At the DD-RSH-CAM level, Y on Al's site in GaAl7N8 in Cm (an ordered alloy, on the 2a site with 4 N neighbours at a mean 1.90 Å) shows a distance from the Y atom to its nearest neighbour, N (charge +1) of 2.13 Å, a displacement of the Y atom from the lattice site (charge +1) of 0.15 Å, a distance from the Y atom to its nearest neighbour, N (charge 0) of 2.15 Å and a displacement of the Y atom from the lattice site (charge 0) of 0.06 Å.
At the scalar-relativistic LDA level, a neutral Ni atom interacting with a neutral Zn atom in vacuum (lowest state found, E(AB) − E(A) − E(B)) (remark: not checked against measurements) shows an interaction energy (1.2 Å apart) of 32.13 eV, an interaction energy (1.3 Å apart) of 18.99 eV, an interaction energy (1.4 Å apart) of 10.90 eV, an interaction energy (1.5 Å apart) of 5.881 eV, an interaction energy (1.6 Å apart) of 2.785 eV and an interaction energy (1.8 Å apart) of -0.194 eV.
At the B2GP-PLYP-D3(BJ)//ωB97X-D3(BJ) level, the gas-phase dissociation Si(nBu)F3 → Si(nBu)F2 + F (remark: not checked against measurements) shows a bond dissociation energy at 0 K of 6.99 eV.
According to B2GP-PLYP-D3(BJ)//ωB97X-D3(BJ), the gas-phase dissociative electron attachment e⁻ + TeH(OMe) → TeH + OCH3⁻ (remark: not checked against measurements) has a thermochemical threshold energy at 0 K of 0.50 eV.
According to r²SCAN+rVV10, one H2 molecule in SiO2 (amorphous, ordinary density, from bond switching) (at the bottleneck of one simulation cell, within a ring of 8 Si and 8 O, centered 2.12 Å from the nearest atom of the unperturbed glass, shortest contact H···O 2.41 Å) (remark: this method missed its lab check on average over such films; the glass is a bond-switching model) has a barrier to permeation (highest point of the easiest path through the glass, relative to the free gas) of 0.30 eV, a barrier to diffusion (highest point of the easiest path through the glass, relative to the lowest site) of 0.43 eV and a zero-point correction to the barrier to permeation of 0.10 eV.
At the r²SCAN+rVV10//rev-vdW-DF2 level, AlF on Al/Rh-terminated RhAl(110) (remark: the same calculation in rev-vdW-DF2 missed its lab check on binding energies) shows a harmonic free energy of adsorption at 10 Pa (200 °C) of -2.26 eV, a harmonic free energy of adsorption at 10 Pa (300 °C) of -2.02 eV and a harmonic free energy of adsorption at 10 Pa (400 °C) of -1.79 eV.
According to vdW-DF2, HNEt2 adsorbed on TiN(111), with a full layer of NH in the places of the next N (associative (non-dissociative) adsorption at 1.08 nm⁻²) (remark: not checked against measurements; an idealized termination) has an adsorption energy (negative if bound) of -0.46 eV.
At the DFT-r2SCAN level, O on N's site next to interstitial H in wurtzite AlN in P63mc (charge 0, Cs symmetry) shows a mean distance from H to 2 Al neighbours (for the defect's H) of 1.687 Å, a mean distance from O to 2 Al neighbours (for the defect's O) of 1.872 Å and a net spin moment of 0 μB.
According to r²SCAN-D4//ωB97X-D3(BJ), the gas-phase dissociative ionization e⁻ + SiF(NH3) → Si(NH3)⁺ + F + 2 e⁻ (remark: not checked against measurements) has a thermochemical threshold energy at 0 K of 12.44 eV.
At the scalar-relativistic Hartree-Fock level, a neutral F atom interacting with a neutral S atom in vacuum (energy: CM frame, scattering: classical, potential: repulsive part, state: lowest found) (remark: not checked against measurements) shows a momentum-transfer cross section (at 100 eV) of 2.06 Å², a momentum-transfer cross section (at 300 eV) of 1.24 Å², a momentum-transfer cross section (at 1000 eV) of 0.528 Å² and a momentum-transfer cross section (at 3000 eV) of 0.210 Å².
At the DFT-r2SCAN level, a Zn atom (bonded to 4 O; 2.69 Å from the defect) at an O vacancy (charge +2; the missing O was bonded to 3 In and 1 Zn; nearest metals In at 2.3 Å, In at 2.7 Å, Zn at 2.7 Å, In at 2.8 Å and In at 3.4 Å) in non-crystalline In–Ga–Zn oxide with [In]:[Ga]:[Zn] = 5:1:3 (remark: not checked against measurements; a learned potential made the glass; includes a lasting rearrangement of the glass; without the cell's charged background, about 0.2 eV higher per unit of positive charge; with the core hole its sign may differ) shows an initial-state Zn 1s binding-energy shift (relative to its element's mean in the defect-free film) of 0.09 eV and an initial-state Zn 1s binding-energy shift (relative to the same atom without the defect) of 0.15 eV.
According to r²SCAN+rVV10//rev-vdW-DF2, CHC(O)O on Ir(111) (remark: the same calculation in rev-vdW-DF2 missed its lab check) has a formation energy (against CH4(g), H2O(g) and H2(g)) of 3.16 eV.
According to ωB97M-V/SMD//B3LYP-D4 with 12 explicit outer waters plus a DLPNO-CCSD(T) correction found without them, the formation of [TiF5(OH)]²⁻ from [TiOF4]²⁻ and HF in aqueous solution (remark: not checked against measurements, and ωB97M-V/SMD's mean absolute error on binding constants is 1.8 log units) has a log10 of the equilibrium constant at 25 °C of 2.4.
At the RPBE + Boltzmann transport level, NbS in P-6m2 (remark: the same calculation in r2SCAN missed its lab check) shows a phonon-limited resistivity at 373 K (along a) of 32.8 μΩ cm, a phonon-limited resistivity at 373 K (along c) of 18.4 μΩ cm and a phonon-limited resistivity at 373 K (averaged over directions) of 26.0 μΩ cm.
At the r²SCAN+rVV10 level, an inhibitor layer of butyl(dimethylamino)dimethylsilane (bound by SiMe2(nBu)(NMe2) → SiC8H20N* + ½ H2) on clean Ru(0001) surface (supercell area 1.57 nm², surface density 0.6 molecules per nm²) shows a fraction of the surface covered by the molecules' van der Waals spheres of 0.37, a diameter of the widest opening of 7.8 Å and a mean height of the molecules' top atoms above the surface of 5.4 Å.
At the ωB97M-V//ωB97X-D3(BJ) level, the gas-phase reaction Hf(CH3O)3Cp + Si(NH2)4 → Hf(CH3O)2(NH2)Cp + Si(NH2)3(OCH3) (second reactant: a molecular model of an amino group; surface modeled: silicon nitride) (remark: another of the model's groups binds in the highest saddle, which may lie too low) shows a Eckart tunneling factor at the highest transition state (100 °C) of 1, a Eckart tunneling factor at the highest transition state (200 °C) of 1, a Eckart tunneling factor at the highest transition state (300 °C) of 1 and a Eckart tunneling factor at the highest transition state (400 °C) of 1.
According to optB88-vdW//rev-vdW-DF2, an adlayer of atomic Ti on Al-terminated γ-TiAl(110) (1.37 nm² of surface per periodic cell) (remark: not checked against measurements) has a mean formation energy per adsorbate (0.7 per nm², against Ti(s)) of 0.57 eV, a mean formation energy per adsorbate (17.5 per nm², against Ti(s)) of 0.13 eV and a mean formation energy per adsorbate (19.0 per nm², against Ti(s)) of 0.15 eV.
At the r²SCAN+rVV10 level, a shorted capacitor of polar (Pca21) Hf0.5Zr0.5O2 (111) between Pt(111) electrodes (6 cation planes thick, ordered alloy, fcc Pt strained to fit the film, abrupt single-domain model, polarization counted from cubic fluorite) (remark: not checked against measurements; an electrode reconstructed) shows an out-of-plane electric field in the film (negative if it opposes the polarization) of 0.1 MV/cm.
According to scalar-relativistic CCSD(T), an isolated pair of neutral Mg and Co atoms (lowest electronic state found, classical scattering by the repulsive part of the potential, by centre-of-mass energy) (remark: not checked against measurements; less sure, as one determinant describes the pair poorly) has a momentum-transfer cross section (at 100 eV) of 2.78 Å², a momentum-transfer cross section (at 300 eV) of 1.63 Å², a momentum-transfer cross section (at 1000 eV) of 0.764 Å² and a momentum-transfer cross section (at 3000 eV) of 0.351 Å².
At the ωB97M-V//PBE0-D3(BJ) level, the gas-phase reaction GeI → Ge + I (remark: spin-orbit coupling is treated only roughly) shows a bond dissociation enthalpy at 298 K of 257.8 kJ/mol, a Gibbs energy of reaction at 298 K and 1 bar of 233 kJ/mol, a Gibbs energy of reaction at 500 K and 1 bar of 215 kJ/mol and a Gibbs energy of reaction at 700 K and 1 bar of 196 kJ/mol.
At the PBEsol ΔSCF on HSE06 geometries level, a C atom (bonded to 1 H at 1.09 Å and 3 Si at 2.00 to 2.02 Å; 3.0 Å from the defect's centre; 0.5 Å into the amorphous SiO2 from the interface at the Si face (0001) of 4H-SiC) at an O vacancy (charge 0; 2.0 Å into the amorphous SiO2 from the interface at the Si face (0001) of 4H-SiC) in a stack of nitrided SiO2 film on the polar 4H-SiC surfaces (remark: atoms' shifts narrowly missed their lab check; one small model of the interface; includes this model's interface dipole) shows a core-level C 1s binding-energy shift (relative to the mean line inside the 4H-SiC without the defect) of 0.51 eV, an initial-state part of the C 1s shift (relative to the mean line inside the 4H-SiC without the defect) of 0.74 eV and a final-state (screening) part of the C 1s shift (relative to the mean line inside the 4H-SiC without the defect) of -0.23 eV.
At the HSE06+D3(BJ)//r²SCAN+rVV10 level, Mo6 cluster adsorbed on the clean (-111) surface of monoclinic HfO2 (lowest-energy isomer identified, without surface reaction) (remark: the same calculation in r2SCAN+rVV10 missed its lab check) shows a binding energy per atom against free atoms (positive if bound) of 3.56 eV and an energy to split into adsorbed clusters of 4 and 2 atoms of 2.93 eV.
According to r²SCAN + Boltzmann transport with a constant mean free path, Y3Pd2Si3 in Cmcm (r2SCAN structure, axes a < b < c) (remark: this method missed its lab check; so anisotropic that a polycrystal's value can lie far from the mean) has an apparent carrier density from the size of the mean Hall coefficient at 295 K of 1.50 ×10²² cm⁻³ and a Hall mobility at 295 K per nm of mean free path of 1.28 cm²/(V s).
At the r²SCAN with semicore states level, an O atom (bonded to 1 Ga and 2 Zn at 1.84 to 1.98 Å) in amorphous oxide of Ga and Zn in the atomic ratio 1:5 (defect-free, melt-quenched sample 2) (remark: such values missed their lab check; a learned potential made the glass) shows a quadrupole coupling C_Q of ¹⁷O of 4.10 MHz.